Relaxed structures from a DFT study of an O vacancy holding one H in amorphous In-Si-Zn oxide (In:Si:Zn = 3:1:2)

They can include metastable forms and reference structures, such as a clean host or a free molecule. Learned potentials proposed many of the starting structures, and made any amorphous part.

A periodic cell (HIn30O84Si10Zn20, charge +1), relaxed in r2SCAN:
145
Lattice="12.2316 0 0 0 12.2316 0 0 0 12.2316" pbc="T T T"
Zn 7.194 10.007 0.05
Zn 3.833 4.423 0.122
O 5.556 3.37 0.162
Zn 11.004 1.431 0.255
O 11.47 11.667 0.288
O 10.564 3.395 0.4
O 7.816 5.104 0.412
O 4.851 6.175 0.405
Zn 8.55 6.897 0.38
Zn 8.109 0.75 0.467
Si 11.604 4.596 0.474
O 3.808 8.844 0.55
O 2.951 2.755 0.747
O 10.768 9.132 0.737
O 1.127 7.477 0.816
O 0.749 1.506 1.016
In 4.803 1.563 1.041
O 10.919 5.927 1.11
O 0.761 4.195 1.224
O 6.473 0.395 1.355
Zn 0.707 11.036 1.38
O 9.541 1.261 1.638
Si 1.546 2.824 1.594
In 6.263 4.768 1.726
O 3.756 11.771 1.659
Zn 9.207 3.21 1.902
O 6.49 9.75 1.885
In 3.878 6.794 2.122
Si 0.997 7.99 2.348
In 4.404 9.812 2.339
O 8.845 7.501 2.367
O 4.263 4.795 2.543
O 1.489 9.547 2.497
O 7.486 3.485 2.766
In 10.206 9.212 2.905
O 11.504 10.96 2.912
O 2.063 7.038 3.149
O 11.808 7.716 3.098
Zn 7.115 8.213 3.111
In 6.914 11.495 3.055
O 1.882 2.846 3.159
O 4.736 1.934 3.28
O 10.358 4.061 3.343
In 10.21 6.145 3.293
O 8.777 10.679 3.292
In 10.024 0.159 3.402
O 4.862 8.061 3.385
H 6.768 6.09 3.589
In 3.643 0.249 3.802
O 11.255 1.7 4.063
Zn 0.721 10.644 4.123
O 5.087 10.959 4.075
O 1.699 0.057 4.234
O 7.938 0.787 4.181
In 3.511 3.78 4.201
In 6.62 2.435 4.289
Zn 0.914 1.846 4.573
Si 10.735 3.138 4.662
O 7 8.743 4.962
O 9.978 8.922 4.957
Zn 6.419 5.683 5.114
O 5.365 3.962 5.212
In 1.867 7.441 5.197
O 2.865 9.271 5.176
O 9.765 6.03 5.329
O 3.034 5.616 5.422
In 5.042 9.077 5.417
O 12.05 3.666 5.452
Zn 8.418 9.966 5.463
O 9.396 2.857 5.583
O 2.514 2.56 5.674
O 10.193 11.768 5.729
O 3.865 0.281 6.046
O 0.329 10.424 6.01
In 8.551 0.81 6.284
O 5.238 6.904 6.297
O 6.578 1.792 6.368
O 0.33 7.155 6.422
Zn 9.085 4.608 6.464
In 10.492 7.624 6.471
O 7.373 11.202 6.615
Si 3.855 6.108 6.733
In 2.413 10.653 6.711
Si 11.145 10.873 6.708
Zn 5.687 12.186 6.694
Si 3.003 1.489 6.76
O 7.197 4.991 6.89
O 1.701 0.568 7.245
In 5.647 3.447 7.332
Zn 0.071 4.104 7.297
O 4.499 10.091 7.268
O 2.918 7.253 7.434
O 10.387 9.652 7.453
O 10.448 4.43 7.923
O 4.257 5.018 7.85
O 3.812 2.174 7.955
O 11.588 11.829 7.995
O 12.067 2.236 8.12
In 6.699 6.664 8.107
O 8.673 7.234 8.156
Si 0.433 0.777 8.32
O 8.922 1.242 8.3
In 0.975 7.375 8.46
O 1.884 9.604 8.483
O 11.139 7.358 8.621
Zn 3.847 8.694 8.558
O 5.745 0.143 8.707
O 1.032 5.119 8.803
O 5.868 8.38 8.903
In 6.338 10.399 8.851
Zn 7.165 1.434 9.162
In 10.189 2.71 9.203
In 9.614 8.809 9.305
O 5.982 2.963 9.38
In 9.842 5.831 9.365
O 8.308 10.394 9.451
Zn 4.58 1.469 9.613
O 1.125 0.214 9.68
Zn 4.035 5.67 9.691
O 8.846 4.133 10.007
O 6.006 5.828 9.984
In 9.331 12.085 10
In 0.758 10.367 10.098
O 3.626 7.59 10.19
Si 1.229 4.497 10.314
O 10.786 1.226 10.522
O 1.157 2.925 10.5
O 0.797 8.222 10.509
O 10.86 10.196 10.518
O 7.914 1.183 10.897
In 6.986 4.127 10.915
O 2.655 5.06 10.906
O 9.763 7.243 10.949
O 5.599 10.215 10.976
In 5.518 7.759 11.149
O 12.145 5.155 11.193
O 3.896 0.815 11.279
In 1.789 1.176 11.41
Zn 2.423 7.981 11.645
O 1.814 11.049 11.831
In 11.59 7.439 11.883
O 7.348 8.157 11.854
In 3.91 10.94 11.864
Si 10.464 10.486 12.129
O 8.924 10.996 12.17

A periodic cell (HIn30O84Si10Zn20, charge +1), relaxed in HSE06:
145
Lattice="12.2316 0 0 0 12.2316 0 0 0 12.2316" pbc="T T T"
Zn 7.196 9.994 0.033
Zn 3.83 4.428 0.096
O 5.556 3.372 0.153
Zn 11.006 1.433 0.253
O 11.475 11.662 0.28
O 10.572 3.396 0.427
O 7.755 5.141 0.392
O 4.768 6.19 0.44
Zn 8.546 6.907 0.374
Zn 8.11 0.723 0.462
Si 11.611 4.595 0.474
O 3.826 8.915 0.493
O 10.784 9.135 0.736
O 2.975 2.773 0.765
O 1.128 7.483 0.823
O 0.771 1.524 0.994
In 4.804 1.566 1.043
O 10.931 5.925 1.106
O 0.774 4.203 1.212
O 6.481 0.431 1.386
Zn 0.702 11.02 1.373
O 9.544 1.243 1.638
Si 1.562 2.837 1.584
O 3.793 11.772 1.644
In 6.264 4.736 1.724
Zn 9.232 3.178 1.947
O 6.522 9.759 1.887
In 3.878 6.741 2.206
In 4.451 9.807 2.289
O 8.868 7.504 2.372
Si 0.987 7.989 2.352
O 1.467 9.542 2.501
O 4.318 4.778 2.604
O 7.486 3.476 2.771
In 10.21 9.222 2.909
O 11.489 10.963 2.915
O 11.799 7.711 3.094
Zn 7.14 8.226 3.119
In 6.92 11.505 3.054
O 1.881 2.878 3.15
O 2.049 7.039 3.159
O 4.733 1.918 3.293
In 10.218 6.153 3.301
O 8.775 10.684 3.299
In 10.02 0.158 3.407
O 10.354 4.076 3.365
O 4.836 8.083 3.374
H 6.773 6.097 3.589
In 3.651 0.225 3.789
O 5.092 10.951 4.046
O 11.233 1.707 4.067
Zn 0.719 10.668 4.119
O 1.702 0.078 4.153
O 7.937 0.791 4.183
In 3.525 3.746 4.217
In 6.616 2.427 4.287
Zn 0.91 1.852 4.537
Si 10.728 3.142 4.677
O 6.98 8.747 4.962
O 9.973 8.921 4.952
Zn 6.4 5.688 5.127
O 5.373 3.948 5.221
In 1.889 7.436 5.203
O 2.864 9.261 5.201
O 9.8 6.042 5.338
O 3.05 5.623 5.415
In 5.034 9.098 5.406
O 12.043 3.66 5.462
Zn 8.409 9.964 5.458
O 9.39 2.87 5.593
O 2.513 2.538 5.664
O 10.189 11.772 5.733
O 3.846 0.254 6.035
O 0.34 10.459 6.008
In 8.543 0.805 6.285
O 5.231 6.913 6.312
O 6.577 1.792 6.363
O 0.355 7.203 6.425
Zn 9.084 4.628 6.468
In 10.53 7.64 6.452
O 7.376 11.216 6.596
Si 3 1.469 6.748
Si 3.858 6.104 6.735
In 2.413 10.631 6.734
Si 11.149 10.883 6.703
Zn 5.68 12.184 6.708
O 7.189 5.008 6.908
O 1.699 0.563 7.255
In 5.658 3.446 7.328
Zn 0.05 4.082 7.315
O 4.492 10.087 7.26
O 10.416 9.646 7.443
O 2.915 7.227 7.456
O 4.256 5.001 7.835
O 3.824 2.155 7.928
O 10.43 4.421 7.948
O 11.577 11.838 7.988
O 12.056 2.228 8.137
In 6.689 6.677 8.124
O 8.654 7.229 8.2
Si 0.425 0.774 8.322
O 8.918 1.241 8.294
In 0.965 7.369 8.468
O 1.877 9.598 8.493
O 11.129 7.342 8.597
Zn 3.855 8.684 8.551
O 5.748 0.128 8.71
O 1.02 5.12 8.806
O 5.863 8.393 8.912
In 6.349 10.399 8.895
Zn 7.165 1.427 9.167
In 10.163 2.706 9.204
In 9.636 8.803 9.288
O 5.991 2.963 9.371
In 9.826 5.833 9.37
O 8.336 10.385 9.422
Zn 4.581 1.467 9.598
O 1.104 0.204 9.681
Zn 4.006 5.685 9.661
O 8.838 4.137 10.027
O 5.977 5.837 9.983
In 9.338 12.075 9.987
In 0.766 10.357 10.106
O 3.625 7.594 10.195
Si 1.225 4.489 10.309
O 10.758 1.234 10.522
O 1.176 2.92 10.491
O 0.79 8.212 10.51
O 10.875 10.188 10.514
O 7.906 1.112 10.886
In 6.967 4.158 10.9
O 2.651 5.051 10.884
O 9.78 7.249 10.946
O 5.614 10.262 10.975
O 12.143 5.138 11.191
In 5.485 7.746 11.173
O 3.882 0.832 11.273
In 1.785 1.172 11.395
Zn 2.428 7.984 11.659
In 3.914 10.964 11.849
O 1.821 11.057 11.814
In 11.594 7.438 11.892
O 7.309 8.14 11.856
Si 10.474 10.48 12.12
O 8.935 10.974 12.159

A periodic cell (HIn30O84Si10Zn20, net moment 1 μB), relaxed in r2SCAN:
145
Lattice="12.2316 0 0 0 12.2316 0 0 0 12.2316" pbc="T T T"
Si 10.403 10.462 0.011
O 5.541 3.416 0.192
Zn 3.759 4.445 0.174
O 3.943 6.395 0.199
Zn 11.014 1.454 0.277
O 3.873 9.044 0.287
O 10.677 3.436 0.361
Si 11.704 4.659 0.41
O 8.018 4.812 0.39
O 11.392 11.637 0.438
Zn 8.039 0.816 0.548
O 2.957 2.705 0.721
O 1.069 7.88 0.855
O 10.548 9.095 0.887
O 0.761 1.465 1.048
O 11.061 5.986 1.035
In 4.816 1.581 1.068
O 0.857 4.193 1.137
Zn 0.809 11.367 1.486
O 6.512 0.512 1.592
O 9.538 1.371 1.604
Si 1.571 2.811 1.579
O 3.727 11.959 1.567
O 6.321 9.845 1.714
Zn 9.29 3.366 1.829
In 6.413 4.672 1.77
O 6.369 6.736 1.853
In 4.192 6.737 2.214
In 4.182 9.939 2.233
Si 1.302 8.284 2.379
O 1.939 9.817 2.424
O 4.349 4.705 2.476
O 7.591 3.468 2.885
Zn 6.726 8.252 2.914
O 8.949 10.671 2.894
O 2.27 7.149 3.04
O 11.698 11.046 3.029
O 1.89 2.887 3.145
In 10.491 9.288 3.065
In 6.959 11.274 3.139
In 10.036 0.175 3.287
O 4.72 2.01 3.324
O 0.078 8.254 3.447
O 4.683 8.298 3.44
O 10.232 4.134 3.461
In 3.6 0.343 3.783
In 9.498 6.147 3.751
O 11.167 1.719 4.049
O 4.971 11.042 4.006
O 1.655 0.17 4.173
O 7.955 0.628 4.233
In 3.561 3.796 4.182
H 7.481 6.126 4.155
Zn 0.957 10.6 4.203
In 6.644 2.314 4.261
O 6.959 9.265 4.546
Zn 0.856 1.931 4.55
Si 10.653 3.139 4.698
O 9.733 8.492 4.844
In 1.791 7.451 5.084
O 5.442 3.959 5.206
O 2.684 9.383 5.162
Zn 6.541 5.605 5.314
O 3.104 5.654 5.332
In 4.984 9.207 5.328
O 12.031 3.583 5.452
Zn 8.466 9.863 5.601
O 2.503 2.588 5.665
O 9.372 2.785 5.69
O 9.86 5.813 5.731
O 10.053 11.559 5.671
O 3.827 0.289 6.045
O 0.267 10.386 6.045
O 5.32 6.998 6.163
In 8.537 0.738 6.317
O 6.559 1.727 6.353
O 0.394 7.11 6.468
Si 3.941 6.204 6.62
In 10.581 7.533 6.571
Si 2.947 1.486 6.734
Si 11.085 10.815 6.704
O 7.328 11.098 6.729
Zn 5.637 12.158 6.688
Zn 9.043 4.42 6.759
In 2.366 10.627 6.801
O 7.185 4.899 7.107
O 1.658 0.526 7.223
O 4.493 10.09 7.215
In 5.586 3.404 7.304
Zn 0.109 4.048 7.264
O 2.962 7.325 7.286
O 10.258 9.563 7.344
O 4.375 5.143 7.772
O 3.739 2.196 7.934
O 10.56 4.364 8.038
O 11.467 11.796 7.962
O 12.02 2.146 8.078
Si 0.372 0.69 8.297
O 8.899 1.209 8.339
O 8.701 7.175 8.27
In 6.744 6.551 8.354
In 1.084 7.33 8.5
Zn 3.9 8.656 8.489
O 1.89 9.586 8.55
O 5.717 0.12 8.683
O 1.076 5.043 8.708
O 11.211 7.387 8.672
In 6.4 10.367 8.771
O 5.878 8.344 8.88
Zn 7.127 1.386 9.136
In 10.233 2.659 9.264
O 5.943 2.924 9.334
In 9.98 5.794 9.428
In 9.63 8.777 9.362
O 8.368 10.395 9.43
Zn 4.542 1.47 9.549
O 1.05 0.115 9.648
Zn 4.085 5.6 9.684
O 8.835 4.114 9.926
O 3.564 7.506 10.022
In 9.225 12.108 10.119
Si 1.237 4.378 10.209
O 6.019 5.754 10.199
In 0.809 10.26 10.242
O 0.965 2.823 10.441
O 0.849 8.109 10.548
O 10.744 1.159 10.579
O 2.744 4.707 10.697
O 10.904 10.058 10.678
O 5.665 10.327 10.849
In 7.039 3.872 10.927
O 7.82 1.368 10.967
O 9.762 7.211 10.964
O 0.001 5.144 11.095
O 3.886 0.866 11.203
In 5.345 7.837 11.2
In 1.772 1.162 11.357
O 7.303 8.153 11.648
Zn 2.509 7.696 11.724
In 3.946 11.034 11.747
O 1.808 11.193 11.857
In 11.565 7.536 11.97
O 8.877 11.049 12.099
Zn 8.241 6.635 12.188
Zn 7.165 10.002 12.192

A periodic cell (HIn30O84Si10Zn20, net moment 1 μB), relaxed in HSE06:
145
Lattice="12.2316 0 0 0 12.2316 0 0 0 12.2316" pbc="T T T"
Si 10.515 10.464 0.046
O 5.538 3.472 0.152
Zn 3.759 4.503 0.152
O 4.027 6.441 0.222
Zn 11.034 1.406 0.322
O 7.932 4.915 0.293
O 3.947 9.084 0.252
Si 11.648 4.614 0.363
Zn 8.112 0.838 0.533
O 10.636 3.385 0.48
O 11.542 11.603 0.485
O 2.997 2.762 0.725
O 1.102 7.893 0.849
O 10.585 9.096 0.933
O 0.81 1.498 1.008
In 4.83 1.638 1.02
O 0.852 4.208 1.019
O 11.058 5.971 0.956
O 6.541 0.603 1.531
Si 1.59 2.867 1.521
O 3.846 11.963 1.527
O 9.585 1.249 1.691
In 6.446 4.703 1.738
O 6.4 9.882 1.747
Zn 0.843 11.618 1.768
Zn 9.348 3.228 2.002
O 6.386 6.744 1.965
In 4.234 6.741 2.245
In 4.222 9.949 2.177
Si 1.355 8.319 2.36
O 1.983 9.842 2.397
O 4.387 4.718 2.49
O 7.559 3.417 2.822
O 2.291 7.155 3.016
Zn 6.728 8.296 2.981
In 6.928 11.432 3.044
O 1.837 3 3.094
In 10.492 9.245 3.075
O 11.599 11.018 3.133
O 4.702 2.001 3.309
O 8.84 10.581 3.289
O 0.143 8.308 3.445
O 4.641 8.355 3.421
In 9.993 0.128 3.451
O 10.199 4.119 3.56
O 1.617 0.143 3.696
In 3.622 0.308 3.728
In 9.448 6.151 3.843
O 5.042 11.05 3.996
O 11.151 1.708 4.116
In 3.54 3.797 4.148
H 7.497 5.952 4.139
O 7.921 0.691 4.241
Zn 0.969 10.534 4.204
In 6.601 2.361 4.265
Zn 0.852 1.917 4.417
Si 10.646 3.127 4.786
O 9.753 8.384 4.801
O 6.901 8.928 4.776
In 1.756 7.427 5.039
O 5.394 3.956 5.206
O 2.611 9.377 5.16
O 3.039 5.636 5.329
Zn 6.489 5.617 5.329
In 4.941 9.201 5.331
Zn 8.42 9.905 5.382
O 12.026 3.586 5.495
O 2.464 2.491 5.553
O 10.009 11.584 5.726
O 9.364 2.763 5.763
O 9.834 5.802 5.803
O 3.728 0.221 5.963
O 0.262 10.51 6.037
O 5.255 6.923 6.215
O 6.497 1.732 6.335
In 8.459 0.736 6.356
O 0.385 7.177 6.451
Si 3.866 6.145 6.639
In 10.574 7.524 6.582
Si 2.897 1.44 6.674
Si 11.067 10.84 6.723
O 7.288 11.116 6.691
Zn 5.568 12.147 6.672
Zn 9.007 4.412 6.814
In 2.317 10.577 6.831
O 7.139 4.908 7.125
O 1.602 0.525 7.195
O 4.415 10.101 7.176
In 5.558 3.407 7.302
Zn 0.075 4.019 7.31
O 2.936 7.29 7.326
O 10.33 9.537 7.343
O 3.731 2.14 7.842
O 4.243 5.049 7.77
O 11.417 11.814 7.989
O 11.988 2.142 8.137
O 10.528 4.34 8.087
Si 0.345 0.686 8.308
In 6.743 6.629 8.283
O 8.71 7.163 8.322
O 8.871 1.192 8.361
In 1.063 7.329 8.484
Zn 3.933 8.656 8.457
O 1.838 9.542 8.546
O 5.702 0.112 8.658
O 1.079 5.038 8.693
O 11.211 7.348 8.672
O 5.917 8.423 8.807
In 6.49 10.406 8.757
Zn 7.106 1.377 9.195
In 10.174 2.64 9.281
O 5.926 2.924 9.327
In 9.693 8.765 9.356
O 8.45 10.382 9.427
Zn 4.514 1.472 9.499
In 9.978 5.777 9.465
O 1.045 0.083 9.625
Zn 4.015 5.666 9.641
O 8.8 4.106 9.944
O 3.63 7.586 10.034
O 5.965 5.825 10.095
In 9.293 12.08 10.125
Si 1.231 4.37 10.188
In 0.878 10.227 10.276
O 1.199 2.793 10.364
O 0.873 8.057 10.549
O 10.759 1.18 10.615
O 10.988 10.035 10.722
O 2.641 4.923 10.761
O 5.762 10.385 10.839
O 7.865 1.205 10.946
In 6.951 4.04 10.856
O 12.087 4.965 10.995
O 9.809 7.246 10.963
O 3.929 0.912 11.197
In 5.372 7.864 11.203
In 1.804 1.1 11.326
Zn 2.554 7.688 11.727
O 7.304 8.176 11.667
In 4.037 11.069 11.704
O 1.94 11.196 11.772
In 11.601 7.55 11.98
Zn 8.315 6.707 12.193
Zn 7.228 10.022 12.188
O 8.988 11.037 12.159

A periodic cell (HIn30O84Si10Zn20, charge -1), relaxed in r2SCAN:
145
Lattice="12.2316 0 0 0 12.2316 0 0 0 12.2316" pbc="T T T"
Zn 7.209 9.954 0.095
Zn 11.006 1.429 0.214
O 10.667 3.418 0.305
O 5.549 3.499 0.275
Zn 3.719 4.451 0.332
O 4.069 6.446 0.272
O 11.406 11.634 0.297
Zn 8.558 6.849 0.361
O 3.847 9.085 0.356
O 8.066 4.942 0.463
Zn 8.045 0.669 0.556
Si 11.756 4.546 0.57
O 2.9 2.579 0.688
O 10.739 9.079 0.724
O 1.13 7.595 0.848
O 0.725 1.326 1.02
In 4.862 1.62 1.083
O 11.093 5.891 1.21
Zn 0.749 11.199 1.353
O 6.449 0.353 1.506
O 0.765 3.974 1.456
O 9.53 1.357 1.563
O 3.666 11.889 1.645
Si 1.582 2.585 1.661
Zn 9.194 3.342 1.714
In 6.464 4.955 1.849
O 6.367 9.679 1.834
O 8.885 7.466 2.344
In 4.222 9.78 2.3
O 3.471 4.595 2.409
In 4.163 6.514 2.373
Si 1.112 8.076 2.379
O 1.643 9.647 2.468
O 8.86 10.768 2.717
O 7.563 3.481 2.802
In 10.219 9.235 2.889
O 11.583 10.998 2.918
Zn 7.071 8.159 3.082
O 2.003 2.283 3.185
O 2.186 7.143 3.16
O 11.915 7.846 3.164
In 6.889 11.245 3.19
In 9.999 0.177 3.265
O 4.774 1.994 3.312
O 10.378 4.049 3.3
In 10.276 6.152 3.285
O 4.873 8.107 3.455
In 3.54 0.354 3.741
O 4.867 10.981 3.996
O 11.246 1.651 4.06
Zn 0.769 10.581 4.102
O 7.931 0.639 4.224
In 3.536 3.715 4.223
H 7.351 6.57 4.232
In 6.676 2.378 4.254
Si 10.735 3.119 4.607
O 6.971 9.395 4.639
Zn 0.875 1.747 4.722
O 1.774 12.122 4.693
O 9.839 8.862 4.923
O 5.45 4.024 5.176
Zn 6.529 5.693 5.21
In 1.893 7.401 5.197
O 2.804 9.259 5.171
O 9.952 5.983 5.343
O 12.063 3.605 5.415
O 3.174 5.646 5.417
In 5.003 9.197 5.359
O 9.406 2.859 5.553
Zn 8.468 9.97 5.722
O 10.112 11.678 5.675
O 2.437 2.683 5.755
O 4.031 0.588 5.961
O 0.233 10.254 5.96
In 8.58 0.824 6.299
O 5.325 7.054 6.291
O 6.662 1.845 6.364
Zn 9.118 4.615 6.449
O 0.383 7.043 6.449
In 10.594 7.635 6.434
In 2.33 10.716 6.605
Zn 5.693 0.011 6.727
Si 3.968 6.208 6.717
Si 11.119 10.841 6.656
Si 3.069 1.608 6.774
O 7.37 11.217 6.792
O 7.264 5 7.006
O 4.444 10.223 7.188
O 1.841 0.611 7.328
In 5.72 3.487 7.328
Zn 0.09 4.097 7.26
O 2.945 7.289 7.386
O 10.299 9.653 7.404
O 11.639 11.847 7.845
O 10.48 4.418 7.913
O 4.451 5.167 7.857
O 3.847 2.334 7.97
O 12.092 2.211 8.069
In 6.675 6.668 8.23
O 8.65 7.249 8.205
Si 0.472 0.758 8.296
O 8.935 1.251 8.319
O 1.867 9.633 8.423
In 1.032 7.336 8.497
Zn 3.829 8.776 8.493
O 11.155 7.363 8.588
O 5.755 0.212 8.72
O 1.004 5.073 8.831
In 6.388 10.457 8.848
O 5.839 8.452 8.864
Zn 7.193 1.477 9.198
In 10.236 2.705 9.203
In 9.824 5.824 9.334
In 9.663 8.794 9.317
O 6.032 3.022 9.397
O 8.368 10.38 9.413
Zn 4.613 1.575 9.603
O 1.057 0.169 9.679
Zn 4.11 5.664 9.769
O 8.846 4.113 9.974
O 6.055 5.875 10.137
O 3.602 7.587 10.066
In 9.271 12.088 10.068
In 0.857 10.284 10.153
Si 1.278 4.403 10.315
O 10.757 1.197 10.504
O 0.984 2.852 10.514
O 0.878 8.133 10.513
O 10.934 10.12 10.517
O 2.8 4.723 10.769
O 5.706 10.29 10.94
O 7.858 1.189 10.974
In 7.016 4.111 10.996
O 9.822 7.175 10.97
O 3.951 0.855 11.217
In 5.405 7.892 11.194
In 1.825 1.156 11.379
O 0.169 5.172 11.363
Zn 2.593 7.693 11.779
O 1.844 11.142 11.814
In 3.992 11.051 11.839
In 11.657 7.404 11.906
O 7.301 8.077 11.868
Si 10.462 10.427 12.107
O 8.918 10.945 12.05

A periodic cell (HIn30O84Si10Zn20, charge -1), relaxed in HSE06:
145
Lattice="12.2316 0 0 0 12.2316 0 0 0 12.2316" pbc="T T T"
Zn 7.221 9.941 0.09
Zn 11.013 1.421 0.217
O 10.659 3.412 0.336
O 5.551 3.495 0.27
Zn 3.72 4.462 0.344
O 4.089 6.462 0.291
O 11.426 11.618 0.277
O 8.025 4.967 0.447
Zn 8.565 6.855 0.359
O 3.86 9.103 0.364
Zn 8.049 0.652 0.559
Si 11.752 4.537 0.569
O 2.922 2.579 0.687
O 10.758 9.073 0.723
O 1.129 7.596 0.842
O 0.742 1.335 0.981
In 4.867 1.623 1.086
O 11.104 5.884 1.209
Zn 0.752 11.151 1.331
O 0.773 3.969 1.435
O 6.451 0.369 1.519
O 9.538 1.33 1.571
Si 1.594 2.585 1.64
O 3.692 11.88 1.637
Zn 9.212 3.307 1.762
O 6.399 9.684 1.846
In 6.466 4.936 1.853
In 4.28 9.782 2.282
O 3.438 4.611 2.426
In 4.183 6.504 2.384
O 8.906 7.466 2.355
Si 1.101 8.07 2.374
O 1.604 9.642 2.462
O 7.556 3.465 2.805
O 8.857 10.765 2.763
In 10.223 9.239 2.888
O 11.562 11 2.917
Zn 7.089 8.162 3.11
O 1.997 2.278 3.163
O 2.183 7.151 3.152
O 11.904 7.83 3.153
In 6.892 11.257 3.192
In 9.995 0.173 3.279
O 4.769 1.988 3.311
O 10.377 4.056 3.324
In 10.292 6.155 3.287
O 4.859 8.115 3.451
In 3.548 0.343 3.731
O 4.876 10.983 3.978
O 11.225 1.65 4.076
Zn 0.759 10.597 4.093
O 7.916 0.645 4.237
In 3.538 3.707 4.214
H 7.364 6.552 4.228
In 6.662 2.375 4.258
Si 10.728 3.118 4.626
Zn 0.873 1.748 4.695
O 6.953 9.398 4.658
O 1.786 12.126 4.669
O 9.849 8.879 4.92
O 5.44 4.016 5.173
Zn 6.499 5.704 5.217
In 1.917 7.396 5.181
O 2.797 9.254 5.179
O 9.968 6.005 5.342
In 4.987 9.212 5.35
O 12.055 3.596 5.43
O 3.17 5.653 5.426
O 9.398 2.87 5.566
O 2.444 2.678 5.734
Zn 8.464 9.984 5.713
O 10.091 11.684 5.697
O 4.029 0.587 5.948
O 0.229 10.291 5.956
In 8.557 0.824 6.31
O 5.308 7.056 6.298
O 6.654 1.855 6.366
Zn 9.117 4.639 6.448
O 0.406 7.103 6.434
In 10.628 7.657 6.404
In 2.318 10.707 6.604
Zn 5.676 0.004 6.75
Si 3.958 6.207 6.729
Si 11.113 10.852 6.66
Si 3.066 1.603 6.755
O 7.368 11.224 6.807
O 7.251 5.018 7.01
O 4.417 10.237 7.158
O 1.833 0.617 7.317
In 5.722 3.494 7.327
Zn 0.072 4.069 7.286
O 2.942 7.274 7.417
O 10.32 9.648 7.403
O 11.631 11.856 7.847
O 3.851 2.324 7.948
O 10.461 4.409 7.935
O 4.442 5.157 7.855
O 12.079 2.204 8.092
In 6.662 6.688 8.229
Si 0.469 0.758 8.297
O 8.924 1.247 8.322
O 8.627 7.245 8.259
O 1.862 9.637 8.419
In 1.014 7.331 8.487
Zn 3.832 8.787 8.482
O 11.141 7.342 8.553
O 5.757 0.194 8.735
O 1.003 5.077 8.836
O 5.839 8.481 8.832
In 6.424 10.461 8.873
Zn 7.188 1.474 9.217
In 10.203 2.699 9.202
In 9.806 5.822 9.337
In 9.686 8.784 9.304
O 6.034 3.023 9.394
O 8.4 10.372 9.414
Zn 4.609 1.569 9.587
O 1.054 0.161 9.673
Zn 4.088 5.695 9.756
O 8.834 4.114 9.988
O 6.038 5.892 10.118
O 3.627 7.624 10.086
In 0.867 10.273 10.144
In 9.285 12.079 10.069
Si 1.281 4.408 10.316
O 10.739 1.209 10.505
O 1.043 2.851 10.496
O 0.871 8.118 10.495
O 10.953 10.099 10.513
O 2.782 4.78 10.789
O 5.709 10.291 10.947
O 7.856 1.119 10.969
In 6.992 4.153 10.984
O 9.845 7.173 10.963
O 3.942 0.847 11.206
In 5.403 7.895 11.207
In 1.833 1.145 11.364
O 0.146 5.146 11.352
Zn 2.607 7.694 11.793
O 1.861 11.126 11.786
In 3.999 11.056 11.836
In 11.666 7.395 11.903
O 7.288 8.068 11.869
Si 10.481 10.412 12.097
O 8.941 10.923 12.054
